Computed values

r²SCAN+rVV10 gives a surface O atom (bonded to 2 Hf, and to C of the adsorbate; 0.5 Å below the adsorbate-free surface's top heavy atom) beside intact adsorbed hexafluoroacetylacetone (enol) on hydroxylated (-111) face of monoclinic-phase HfO2 bearing 2.3 terminal and 2.3 bridging OH groups per square nanometer (coverage 0.76 per nm²) (remark: at best metastable, as a reacted form is lower; a bond of the surface opens) a length of the shortest oxygen–hafnium bond of 2.21 Å, a longest O-Hf bond distance of 2.25 Å and an O–C(ads) bond length of 1.38 Å.